Q: What does transition-state theory on r2SCAN+rVV10 give for the etch step (*Si)2(*SiF)SiF + HF(g) → (*Si)2SiF2 + *SiHF (HF breaking the Si-Si dimer bond; doped with As; As in place of a subsurface Si, two bonds from the site) on F-terminated Si(100)-(2×1) (one F per dimer atom) (lateral cell size: 1.18 nm²) (remark: this method missed its lab check on barriers; a state is metallic, and so sensitive to the k-mesh; for very heavy doping, and the dopant's effect is uncertain by about 0.1 eV)?
A: The log₁₀ of the barrier-crossing rate (s⁻¹ per free site) from the gas phase at 25 °C and 1 Torr is -15.8, the log₁₀ of the barrier-crossing rate (s⁻¹ per free site) from the gas phase at 250 °C and 1 Torr is -7.7, the log₁₀ of the barrier-crossing rate (s⁻¹ per free site) from the gas phase at 600 °C and 1 Torr is -3.2, the log base 10 of the per-second reaction rate constant of the adsorbed species at 25 °C is -13.0, the log base 10 of the per-second reaction rate constant of the adsorbed species at 250 °C is -2.1 and the log base 10 of the per-second reaction rate constant of the adsorbed species at 600 °C is 3.7.

Task: estimate the transition-state theory on RPBE//r2SCAN+rVV10 result for the ligand transfer F* + HCl → Cl* + HF, which hands Cl to a top Si atom (originally bonded to 3 O and 1 F) on amorphous SiO₂ film surface carrying 4.1 fluorine atoms per nm² (in-plane supercell area: 1.45 nm2) (remark: r2SCAN+rVV10 missed its lab check on barriers; one patch of a glass that a learned potential made).
Answer: log10 r (r in s⁻¹ per free site) from the gas phase at 1 Torr, 150 °C -19.4, log10 r (r in s⁻¹ per free site) from the gas phase at 1 Torr, 250 °C -15.2 and log10 r (r in s⁻¹ per free site) from the gas phase at 1 Torr, 350 °C -12.3

Q: What does transition-state theory on r2SCAN+rVV10 give for the reaction Si-H* + Si2Cl6 → Si-Si(SiCl3)Cl2* + HCl (ligand exchange on a hydrogen-ended surface; SiCl3 = trichlorosilyl) on 4H-SiC(0001), with one H on each top Si atom (computational cell spanning 0.98 nm^2) (remark: not checked against measurements; on the hexagonally stacked one of this polytype's two terraces)?
A: The log10 of the barrier-crossing rate in s⁻¹ per vacant site from the gas phase at 100 °C and 1 Torr is -41.7, the log10 of the barrier-crossing rate in s⁻¹ per vacant site from the gas phase at 200 °C and 1 Torr is -32.7, the log10 of the barrier-crossing rate in s⁻¹ per vacant site from the gas phase at 300 °C and 1 Torr is -26.8, the log10 of the barrier-crossing rate in s⁻¹ per vacant site from the gas phase at 400 °C and 1 Torr is -22.6, the base-10 log of the elementary-step rate constant, in s⁻¹, from the adsorbed initial state at 100 °C is -33.7 and the base-10 log of the elementary-step rate constant, in s⁻¹, from the adsorbed initial state at 200 °C is -23.9.

Task: estimate the transition-state theory on HSE06-D3(BJ)//r2SCAN+rVV10 with a ωB97M-V cluster correction result for the reaction GeH4(g) → GeH3* + H* (dissociative adsorption; GeH3 goes to the Si atom and H to the Ge atom) at two bonded surface atoms (bare Si and bare Ge) on otherwise H-saturated Si(110) (1.25 nm² simulation cell) (remark: r2SCAN+rVV10 missed its lab check on barriers; a lower path may exist; one fragment hasn't reached its own site).
Answer: log10 r (r in s⁻¹ per free site), from the gas phase at 1 Torr and 400 °C 0.7, log10 r (r in s⁻¹ per free site), from the gas phase at 1 Torr and 600 °C 1.3, log10 r (r in s⁻¹ per free site), from the gas phase at 1 Torr and 800 °C 1.8, log10 r (r in s⁻¹ per free site), from the gas phase at 1 Torr and 1000 °C 2.1, log10[k(400 °C)/s⁻¹], starting from the adsorbed state 7.5 and log10[k(600 °C)/s⁻¹], starting from the adsorbed state 8.6

Task: estimate the transition-state theory on RPBE//r2SCAN+rVV10 result for the ligand transfer F* + HCOOH → HCOO* + HF, which hands HCOO to a top Ga atom (originally bonded to 3 F and 2 O) on β-Ga₂O₃(010) slab with a fluorinated surface holding 11.6 F per nm² (in-plane supercell area: 1.37 nm2) (remark: r2SCAN+rVV10 missed its lab check on barriers; a lower path may exist; the barrier may be largely the molecule's release from another site; the saddle may be that of another motion; the surface is metastable, as it has a lower form).
Answer: log10 r (r in s⁻¹ per free site) from the gas phase at 1 Torr, 350 °C -2.2, log10 of the kinetic constant in s⁻¹ for the adsorbed molecule passing over the barrier at 150 °C 2.2, log10 of the kinetic constant in s⁻¹ for the adsorbed molecule passing over the barrier at 250 °C 4.2 and log10 of the kinetic constant in s⁻¹ for the adsorbed molecule passing over the barrier at 350 °C 5.6

Q: What does transition-state theory on HSE06-D3(BJ)//r2SCAN+rVV10 with a ωB97M-V cluster correction give for the reaction AsCl3(g) → AsCl2* + Cl* (dissociative adsorption) at two bonded surface atoms (bare Ge and bare Ge) on otherwise H-saturated Ge(110) (1.36 nm² simulation cell) (remark: r2SCAN+rVV10 missed its lab check on barriers)?
A: The log10 r (r in s⁻¹ per free site), from the gas phase at 1 Torr and 300 °C is 3.2, the log10 r (r in s⁻¹ per free site), from the gas phase at 1 Torr and 400 °C is 2.9, the log10 r (r in s⁻¹ per free site), from the gas phase at 1 Torr and 500 °C is 2.8, the log10[k(300 °C)/s⁻¹], starting from the adsorbed state is 9.9, the log10[k(400 °C)/s⁻¹], starting from the adsorbed state is 10.3 and the log10[k(500 °C)/s⁻¹], starting from the adsorbed state is 10.5.

Task: estimate the transition-state theory on ωB97M-V//r2SCAN+rVV10 result for the etch step (*N)Si(OH)3 + HF(g) → *NH + SiF(OH)3(g) (HF breaking the last Si-N back bond; once the site has reacted with 2 H2O) on β-Si3N4(0001) with 6.0 NH2 and 6.0 NH per nm² (1.50 nm² cell) (remark: r2SCAN+rVV10 missed its lab check on barriers; a higher saddle may lie on the way; a lower path may exist).
Answer: log10 r (r in s⁻¹ per free site) from the gas phase at 1 Torr, 250 °C -2.7, log10 r (r in s⁻¹ per free site) from the gas phase at 1 Torr, 600 °C -0.6, log10 of the kinetic constant in s⁻¹ for the adsorbed molecule passing over the barrier at 25 °C -9.1, log10 of the kinetic constant in s⁻¹ for the adsorbed molecule passing over the barrier at 250 °C 0.4 and log10 of the kinetic constant in s⁻¹ for the adsorbed molecule passing over the barrier at 600 °C 5.4

Q: What does transition-state theory on ωB97M-V//r2SCAN+rVV10 give for the reaction In(CH3)3(g) + NH2* → NH(In(CH3)2)* + CH4(g) (exchange with a surface group; the two bonds swap partners) at a surface Al atom on otherwise uncovered (10-10) surface of AlN (neighbouring N capped by H, 1.23 nm² simulation cell) (remark: not checked against measurements; the reference surface relaxed to a lower form; the surface rearranged as it relaxed)?
A: The log10 r (r in s⁻¹ per free site), from the gas phase at 1 Torr and 1100 °C is 1.2, the log10 r (r in s⁻¹ per free site), from the gas phase at 1 Torr and 1350 °C is 1.1, the log10 r (r in s⁻¹ per free site), from the gas phase at 1 Torr and 1600 °C is 1.0, the log10[k(1100 °C)/s⁻¹], starting from the adsorbed state is 6.3, the log10[k(1350 °C)/s⁻¹], starting from the adsorbed state is 7.3 and the log10[k(1600 °C)/s⁻¹], starting from the adsorbed state is 8.1.

Q: What does transition-state theory on RPBE//r2SCAN+rVV10 give for the etch step *SnF + HF(g) → *SnF-F + H (on 1 O) (HF splitting its H-F bond) on fluorinated rutile SnO2(110), with 4.7 terminal F and 4.7 bridging F per nm² (lateral cell size: 1.29 nm²) (remark: not checked against measurements; sensitive to the slab's thickness)?
A: The log₁₀ of the barrier-crossing rate (s⁻¹ per free site) from the gas phase at 25 °C and 1 Torr is -30.9, the log₁₀ of the barrier-crossing rate (s⁻¹ per free site) from the gas phase at 250 °C and 1 Torr is -16.9 and the log₁₀ of the barrier-crossing rate (s⁻¹ per free site) from the gas phase at 600 °C and 1 Torr is -9.4.

Q: What does transition-state theory on rev-vdW-DF2//r2SCAN+rVV10 give for the etch step *NH + HCl(g) → Cl (on 1 Ti) + *NH-H (HCl splitting its H-Cl bond; once the site has reacted with 1 HCl) on unpassivated TiN(100) surface (in-plane supercell area: 1.16 nm2) (remark: not checked against measurements; a barrierless path may exist)?
A: The log10 r (r in s⁻¹ per free site) from the gas phase at 1 Torr, 25 °C is 3.6, the log10 r (r in s⁻¹ per free site) from the gas phase at 1 Torr, 250 °C is 3.2, the log10 r (r in s⁻¹ per free site) from the gas phase at 1 Torr, 600 °C is 3.2, the log10 of the kinetic constant in s⁻¹ for the adsorbed molecule passing over the barrier at 25 °C is 4.9, the log10 of the kinetic constant in s⁻¹ for the adsorbed molecule passing over the barrier at 250 °C is 8.3 and the log10 of the kinetic constant in s⁻¹ for the adsorbed molecule passing over the barrier at 600 °C is 10.1.